DFT results

[rev-vdW-DF2//r2SCAN+rVV10] Si(100)-(2×1), with one H on each dimer atom, after replacing 6.8 H per nm² by Br, 1.18 nm² cell (remark: r2SCAN+rVV10 missed its lab check on level shifts): shift of the vacuum level from the unmodified surface, relative to the potential deep in the slab = 0.76 eV
[optB88-vdW//r2SCAN+rVV10] bare Mo(110), reaction Mo(NtBu)2(NMe2)2 → Mo(NtBu)(NMe2)2* + NtBu* (Mo(NtBu)2(NMe2)2 = bis(tert-butylimido)bis(dimethylamido)molybdenum), 1.54 nm² cell (remark: not checked against measurements): adsorbed-product state energy with respect to the isolated reactants = -5.50 eV
[DD-RSH-CAM] Ge₄Se₃S (P1̄, No. 2), boron replacing selenium, ordered compound, not a random alloy, Wyckoff site 2i, 3 × Ge at d_avg = 2.56 Å (remark: this charge state isn't settled): shortest B–Ge separation, defect charge -3 = 2.11 angstrom, distance of the B atom from the lattice site, charge -3 = 0.22 angstrom
[r2SCAN+rVV10] hydrogen-terminated 4H-SiC (0001) with bilayer-height steps, reaction NH2(g) + H* → NH3(g) (abstraction by a radical) at a surface C atom at a step's edge, 2.62 nm² supercell (remark: this method missed its lab check on barriers): activation energy from the adsorbed state = 0.25 eV, saddle-point energy relative to the separated reactants = 0.03 eV, backward barrier from the adsorbed products = 0.68 eV, overall kinetic barrier for reaction and desorption (largest cumulative climb between any state and a later one) = 0.25 eV